Computed values

Crystal & System & Functional & Remark & Result \\
\hline
Al monomer at a close-packed step on V(110) & - & DFT (PBEsol) & the same calculation in r2SCAN+rVV10 missed its lab check on barriers & terrace migration energy for hopping, upper terrace 0.097 eV; ledge diffusion barrier, hopping at the foot of the step 0.249 eV; E$_{hop}$ for descent over the step (from the upper edge) 1.022 eV; ESB for a descending hop (descent transition state relative to terrace transition state) 0.887 eV; step-descent barrier by exchange, from the upper step edge 0.178 eV; saddle-point energy for step descent by exchange relative to the terrace-diffusion saddle point 0.044 eV \\
amorphous In-Ga-Zn oxide (In:Ga:Zn = 3:2:1) & In atom (bonded to 5 O; 3.59 Å from the defect) at interstitial H (charge +1; as a hydroxyl; nearest metals Zn at 2.4 Å, Ga at 2.5 Å, Zn at 2.5 Å, In at 2.9 Å and In at 3.1 Å) & HSE06 on r²SCAN geometries & such values missed their lab check, which had only other elements; a learned potential made the glass & C_Q(¹¹⁵In) 300 MHz \\
reaction of Ga(OH)$_{2}$(H$_{2}$O)–OGa(OH)$_{2}$(H$_{2}$O) (model compound for Ga$_{2}$O$_{3}$) with HF and the H$_{3}$O⁺ ion that cleaves the Ga–O linkage in water & reactants plus 3 explicit H2O, preformed etchant complex conc. 1 M, incoming group attaches to the metal first & r²SCAN-D4/SMD//B3LYP-D4 & this method missed its lab check; includes the metal's uptake of water; the metal may hold too few waters; forms with a further bridge, which can be much lower, were left out & free energy of the pre-reaction complex with respect to the isolated reactants at 25 °C -60.1 kJ/mol; ΔG$_{TS1}$ relative to the sum of the isolated reactants (Ga–F bond making, T = 25 °C) -41.7 kJ/mol; Gibbs free energy change from the separated reactants to the product complex at 25 °C -69.7 kJ/mol \\
stack of MoS2, MoS2 and WS2 (bottom to top) in AbA BcB CaC stacking & bottom-up stacking notation, uppercase anions, strained into a commensurate 1×1 cell & rev-vdW-DF2 & not checked against measurements; this method probably binds layers somewhat too strongly & interlayer adhesion energy per interface 22.57 meV/Å^2 \\